monoclinic K$_{2}$Mn$_{3}$S$_{4}$ (potassium manganese sulfide) in P2/c, #13, neutral K self-interstitial, 36-atom simulation cell; r²SCAN (remark: not the ground state); net spin moment of the cell: 59 μB; largest spin moment on one atom: 4.351 μB